Simulation summary

Calculations on an isolated slab with 5 metal-atom layers built from bulk P42/nmc Hf0.5Zr0.5O2 in the (101) orientation (Miller indices referred to a 3.6 × 3.6 × 5.2 Å cell, alternating Hf and Zr planes, 4 O adsorbed as peroxide per 45 Å² cell on each surface) with r2SCAN+rVV10 (remark: not checked against measurements; it may have no barrier to the lower form; only metastable) yield a surface formation energy (mean of both faces, relative to the crystal and free O2 at 0 K) of 2.20 J/m^2, an energy with respect to the bulk monoclinic (P21/c) phase and isolated O2 at 0 K of 712.7 meV per cation, an energy of the peroxide-bearing film minus that of the bare film and the O2 consumed, per added O of 0.484 eV, a ΔE above the lowest-energy configuration found for the same film of 25 meV per cation, a magnitude of the vacuum-level step across the film of 0.46 eV and an ionisation energy change ΔIE from the bare film (bulk band-edge reference, two-face average) of 0.41 eV.

With LDA on r2SCAN+rVV10 geometries, we obtain for a free-standing (001) film of 6 cation layers cut from antipolar orthorhombic (Pbca) HfO2 (indexed on a 10.0 × 5.2 × 5.0 Å cell, with 2 H2O taken up on each face per 52 Å² cell) (remark: the same calculation in r2SCAN+rVV10 missed its lab check) a surface formation energy (mean of both faces, relative to the crystal and free H2O at 0 K) of 0.79 J/m^2 and a mean H2O uptake energy per molecule, relative to the adsorbate-free film (negative if downhill) of -1.989 eV.

Calculations on an isolated slab with 8 metal-atom layers built from bulk P42/nmc ZrO2 in the (112) orientation (indexing cell 3.6 Å × 3.6 Å × 5.2 Å, H2O uptake of 1 per 37 Å² per side) with r2SCAN on r2SCAN+rVV10 geometries (remark: the same calculation in r2SCAN+rVV10 missed its lab check; it may have no barrier to the lower form; only metastable) yield a surface formation energy (mean of both faces, relative to the crystal and free H2O at 0 K) of 0.70 J/m^2 and a mean H2O uptake energy per molecule, relative to the adsorbate-free film (negative if downhill) of -2.341 eV.

Calculations on a free-standing SnO2(100) thin film (rutile, P42/mnm, 10 cation layers) (before adsorption) with r2SCAN on r2SCAN+rVV10 geometries (remark: not checked against measurements) yield a surface formation energy (mean of both faces) of 1.45 J/m^2, a ΔE vs. bulk rutile (P42/mnm) of 275.4 meV per cation and a magnitude of the vacuum-level step across the film of 0.01 eV.

Calculations on the (001) surface of NbAl3 (I4/mmm) (outer planes as cut: Al2/AlNb/Al2/AlNb at depths of 0.0/2.2/4.3/6.5 Å, axes: 3.8 × 3.8 × 8.6 Å) with rev-vdW-DF2 (remark: not checked against measurements) yield a surface formation energy (at mid-range chemical potentials) of 1.93 J/m^2, a surface formation energy (Al-poor limit) of 2.20 J/m^2 and a surface formation energy (Al-rich limit) of 1.66 J/m^2.

With r2SCAN+rVV10, we obtain for an unsupported (100) thin film of I41/amd anatase TiO2 with a thickness of 8 metal-atom layers ((2×1) surface cell of 72 Å², 10 H2O adsorbed per side) (remark: this method missed its lab check) a surface formation energy (mean of both faces, relative to the crystal and free H2O at 0 K) of -1.01 J/m^2 and a mean H2O uptake energy per molecule, relative to the adsorbate-free film (negative if downhill) of -0.887 eV.